Computed values

* ordered Hf0.5Zr0.5O2 [Pc, monoclinic], Ta dopant on a Hf site neighboring an Al dopant on a Hf site (Ta_{Hf}–Al_{Hf}), polar orthorhombic phase, Hf and Zr in alternate (001) planes, charge +1, spin 1/2, about C1 symmetry, nucleus: Zr with 7 O at 2.01 to 2.37 Å, 2.37 Å from the atom with the most spin: HSE CQ(⁹¹Zr) -50.0 MHz, asymmetry parameter of the electric-field-gradient (EFG) tensor 0.49, net spin within the atom's Voronoi cell -0.007 electrons, PAW-sphere s spin population of the atom -0.001 electrons, integrated d spin density inside the atomic PAW sphere -0.005 electrons
* monoclinic O2Zr [P21/c, monoclinic], Y dopant on a Zr site neighboring a N dopant on an O site (Y_{Zr}–N_{O}), charge +3, spin 1/2, on the O site with 3 Zr at a mean 2.09 Å, about C1 symmetry, nucleus: Zr with 7 O at 2.02 to 2.31 Å and 1 N at 2.62 Å, 2.62 Å from the atom with the most spin: HSE CQ(⁹¹Zr) 50.9 MHz, asymmetry parameter of the electric-field-gradient (EFG) tensor 0.51, net spin within the atom's Voronoi cell 0.000 electrons, PAW-sphere s spin population of the atom 0.001 electrons, integrated d spin density inside the atomic PAW sphere -0.001 electrons
* zircon (O4SiZr), Zr vacancy defect neighboring a F dopant on an O site (Vac_{Zr}–F_{O}), charge 0, spin 1/2, about C1 symmetry, nucleus: Zr with 8 O at 1.98 to 2.41 Å, 2.41 Å from the atom with the most spin: DD-PBE0 on HSE06 geometries (remark: this charge is never the stable one) CQ(⁹¹Zr) -48.0 MHz, net spin within the atom's Voronoi cell -0.008 electrons
* monoclinic HfO2 [P21/c, monoclinic], Cu interstitial neighboring a Zr dopant on a Hf site (Cu_{i}–Zr_{Hf}), charge 0, spin 1/2, about C1 symmetry, nucleus: Zr with 7 O at 2.10 to 2.32 Å and 1 Cu at 2.55 Å, part of the defect and with the most spin: DD-PBE0 on HSE06 geometries (remark: not checked against measurements; this charge is never the stable one) CQ(⁹¹Zr) 16.0 MHz